When WN₂ (tungsten dinitride) [Fd3̄m, no. 227] is calculated with r2SCAN meta-GGA, the lattice parameter along the a axis is 8.504 Å. When chromium incorporated on the manganese sublattice in MnCo₃Se₄ [P4̄3m, no. 215] (1 in 4) is calculated with GGA-PBEsol, the lattice parameter along the a axis is 5.203 Å, the average distance from the dopant site to its 10 nearest neighbors is 2.492 Å and the relative change in volume per atom is 0.636 %. When LaAu6 [C2/c] is calculated with r2SCAN meta-GGA, the lattice parameter along the a axis is 7.900 Å, the b is 7.929 Å, the unit cell dimension c is 9.124 Å, the crystallographic density D_x is 15.59 g cm⁻³, the mean NN distance is 2.834 Å and the cell angle beta (conventional cell) is 99.96 degrees. We ran r2SCAN meta-GGA on arsenic incorporated on the selenium sublattice (site 2 of 3) in Cd₇Se₆Te [I4̄m2, no. 119] (1 in 12) and found that its lattice parameter along the a axis is 4.352 Å, its unit cell dimension c is 43.84 Å, its average distance from the dopant site to its 4 nearest neighbors is 2.612 Å and its relative change in volume per atom is -0.138 %.